Calculated properties

[GGA-PBEsol] MgAuBiTe3(100) in #11, 8.4 Å film: mean nearest-neighbour distance = 2.796 Å, distance between the top and bottom atomic planes of the slab = 7.481 Å, shortest nearest-neighbor distance = 2.699 Å
[MS0] Zr6PtPd in #200, neutral platinum monovacancy (V(Pt)), 32-atom cell: DOS near EF (about ±0.4 eV) = 1.125 states/eV per atom
[r2SCAN+SOC] Sc5Sn3 in P63/mcm: DOS near EF (about ±0.4 eV) = 0.669 states/eV per atom
[vdW-DF3-opt2] Bi3Se3O in P63/m (remark: doubtful): DOS near EF (about ±0.4 eV) = 0.324 states/eV per atom